| compound | space group | system | functional | PBEsol decomposition energy ΔE_decomp (compound minus competing-phase mixture) [meV atom⁻¹] |
|---|---|---|---|---|
| cubic intermetallic Fe2CoNi | Fm-3m | compare: mixture | PBEsol against the same mixture relaxed again | 100 |
| tetragonal CaY3O2N2 | P4/mmm | compare: mixture | PBEsol against the same mixture relaxed again | 33 |
| monoclinic magnesium aluminum oxide Mg5Al6O14 | C2/m | compare: mixture | PBEsol against the same mixture relaxed again | 51 |
| hexagonal hafnium molybdenum oxide HfMo3O8 | P63mc | compare: mixture | PBEsol against the same mixture relaxed again | 106 |
| tetragonal intermetallic Y5Ir2Bi | I4/mcm | compare: mixture | PBEsol against the same mixture relaxed again | 22 |
| Pd8Ge | Cmmm | compare: mixture | PBEsol against the same mixture relaxed again | 39 |